DFT results

r2SCAN+U predicts that CoInTeO6 (space group P312, trigonal) has an εs of 10.7.
r2SCAN and r2SCAN+rVV10 gives SrLaCuSe2S (space group Cmcm, orthorhombic) an εs of 14.2.